{"compound": "Ca3H2I4", "space_group": "I4/mmm, tetragonal", "system": "at 1.5 GPa", "method": "rVV10", "calculated band gap [eV]": 1.8}
{"compound": "Co2Ni5", "space_group": "Immm, orthorhombic", "system": "+2% uniaxial strain along [100]", "method": "PET-OMat-S (machine-learned potential)", "energy relative to the unstrained cell [meV/atom]": 3.224, "uniaxial stress, positive in tension [GPa]": 4.591}